Calculated properties

Within DFT-HSE06, CoTe5 in P2/m, monoclinic (at 1 GPa) (remark: doubtful) is found to have a lowest zone-center optical phonon frequency (negative if imaginary) of -52.82 cm^-1. Within DFT-r2SCAN, NiSiO3 in R-3 (-2.25% uniaxial strain along [0001]) is found to have a lowest zone-center optical phonon frequency (negative if imaginary) of 216.0 cm^-1. La2TiNbGe2 in P-4m2 (-1% biaxial strain in the (001) plane) was studied in DFT-PBEsol, where its lowest zone-center optical phonon frequency (negative if imaginary) equals 75.28 cm^-1. AgAuZnGeTe4 in I-4, tetragonal was studied in DFT (LDA), where its lowest zone-center optical phonon frequency (negative if imaginary) equals 15.43 cm^-1.